Within DFT-PBE, TiN (001) (4.2 Å film) is found to have a vacuum work function of 2.7 eV. As measured, TiN (Fm-3m) has a work function of 3.9 eV (device electrode).
A (110) slab of orthorhombic tridymite (SiO2) (C222_1, No. 20) (13.2 Å film) was studied in HSE06@PBE, where its VBM depth below vacuum equals 7.9 eV. Experimentally, SiO2 (amorphous) has an ionisation energy of 9.4 eV.
Within DFT-PBE, a two-dimensional crystal of HfSSe (Cm, No. 8) (1 layer) is found to have a VBM depth below vacuum of 5.9 eV.
The (11-20) surface of CaAgGaSb2 (P3m1) (9.1 Å film) was studied in DFT-PBEsol, where its VBM depth below vacuum equals 4.0 eV.